Calculated properties

compound; case; functional; remark; result
w-aluminum nitride; B replacing Al neighboring a vacant N site, charge -1, atom: N with 1 B at 1.55 Å and 3 Al at 1.90 to 1.94 Å, 1.5 Å from the defect; PBEsol ΔSCF on r2SCAN geometries; such values missed their lab check; N 1s core-electron binding energy shift (ΔCEBE) relative to the pristine lattice 0.01 eV
α-quartz SiO2(0001) with 9.7 geminal silanols per nm²; "N atom (in C8H25N4Zr; bonded to H, 2 C and Zr; donating an H bond to O) of reacted Zr(NMe2)4 (turned into C8H25N4Zr (with H from the slab, on O)), coverage 0.70 per nm²"; HSE06 ΔSCF on r2SCAN+rVV10 geometries; "not checked against measurements; other products may be lower"; N 1s XPS chemical shift referenced to nitrogen bonded to 2 C and Zr in gaseous tetrakis(dimethylamido)zirconium(IV) 2.41 eV